DFT results

Task: estimate the r2SCAN result for the (010) surface of barium strontium iridium oxide (Ba₂SrIrO₆) (C2/m) (remark: about 1.9 eV less on a face of like energy).
Answer: electron affinity (semilocal DFT) 4.03 eV and semi-local DFT ionization potential (IP) 4.77 eV

Task: estimate the r2SCAN result for magnesium platinum gold boride (Mg₃Pt₃Au₂B) (Pmc2₁).
Answer: bulk modulus B_0 135 GPa